Calculated properties

* beta-Co(111) surface, 4.0 Å film: DFT-PBE electronic DOS g(E_F) 0.735 states/eV per atom, DOS spin polarization near E_F -58.12 %, largest local spin magnetic moment μ_spin 1.724 μB
* NiPtSi₂ in Pmc2₁: DFT-r2SCAN electronic DOS g(E_F) 0.214 states/eV per atom
* PdAg2, (001) film, about 9 Å thick ({110} on the underlying cubic axes), with Cu for the outermost Ag: DFT (LDA) electronic DOS g(E_F) 0.324 states/eV per atom
* RuCoGa2 in P4/mmm, (110) surface, 6.2 Å film: DFT-PBEsol electronic DOS g(E_F) 1.296 states/eV per atom
* W in Im-3m, (111) surface, 21.1 Å film: r2SCAN+SOC electronic DOS g(E_F) 0.373 states/eV per atom
* δ-WN in P-6m2, (11-20) surface, 8.6 Å film: DFT-r2SCAN electronic DOS g(E_F) 0.399 states/eV per atom
* C₂NbSi(112̄0) surface in R3m, 4.8 Å film: DFT-PBEsol electronic DOS g(E_F) 0.248 states/eV per atom
* PdSe₆Ta₂ in C2/m, freestanding sheet, 2 layers: DFT-PBE electronic DOS g(E_F) 0.187 states/eV per atom
* fluorite-type NiSi₂(111) surface, 6.2 Å film: DFT (LDA) electronic DOS g(E_F) 0.580 states/eV per atom
* CaHfSi₂(010) surface in Amm2, 10.0 Å film: revPBE electronic DOS g(E_F) 0.548 states/eV per atom
* D019 Mg₀.₇₅Cd₀.₂₅: DFT-r2SCAN electronic DOS g(E_F) 0.340 states/eV per atom
* MoN, (112̄0) slab, about 7 Å thick, with Ti for the outermost Mo: DFT-PBE electronic DOS g(E_F) 0.422 states/eV per atom, DOS spin polarization near E_F 45.32 %, largest local spin magnetic moment μ_spin 0.271 μB
* ordered VOCl₀.₅Br₀.₅ in Pmm2: DFT (LDA) electronic DOS g(E_F) 0.860 states/eV per atom, DOS spin polarization near E_F 100 %, largest local spin magnetic moment μ_spin 2.133 μB
* AgSe(010) surface in C2/c, 4.1 Å film: DFT-PBE electronic DOS g(E_F) 1.050 states/eV per atom
* NbS₄Ti(010) surface in Cmmm, 8.4 Å film: DFT-PBEsol electronic DOS g(E_F) 0.618 states/eV per atom
* Cl₄FeMn in C2/m, freestanding sheet, 1 layer: DFT-PBE electronic DOS g(E_F) 0.946 states/eV per atom, DOS spin polarization near E_F -100 %, largest local spin magnetic moment μ_spin 4.386 μB
* TaSi2 in I4/mmm, (001) surface, 8.2 Å film: BLYP electronic DOS g(E_F) 0.401 states/eV per atom
* RuCo2 in P-3m1, (0001) surface, 6.1 Å film: DFT-PBEsol (remark: not the ground state; doubtful) electronic DOS g(E_F) 1.312 states/eV per atom
* ScNbC2 in R-3m: DFT-PBE electronic DOS g(E_F) 0.157 states/eV per atom, mean magnitude of the group velocity on the Fermi surface 5.560 10⁵ m/s, polycrystalline shear modulus in the Voigt-Reuss-Hill approximation 163.9 GPa, Hill-averaged Young's modulus 395.7 GPa, stiffness matrix element C11 450.7 GPa, stiffness matrix element C12 112.4 GPa
* Co₂NiSi₆(100) surface in I4/mmm, 7.5 Å film: PW91 electronic DOS g(E_F) 0.549 states/eV per atom
* PtCdPb in P4/nmm, (100) surface, 14.2 Å film: DFT (LDA) (remark: doubtful: the k-mesh, or the interpolation on it, may be too coarse) electronic DOS g(E_F) 0.483 states/eV per atom
* GeTi(0001) surface in P6₃/mmc, 10.1 Å film: DFT (LDA) electronic DOS g(E_F) 0.311 states/eV per atom
* CuO₂Sn in P4mm: DFT (LDA) electronic DOS g(E_F) 0.486 states/eV per atom, mean magnitude of the group velocity on the Fermi surface 2.951 10⁵ m/s
* TiCrSe2 in P-3m1, (11-20) surface, 5.4 Å film: DFT-PBE electronic DOS g(E_F) 0.359 states/eV per atom, DOS spin polarization near E_F 59.23 %, largest local spin magnetic moment μ_spin 3.834 μB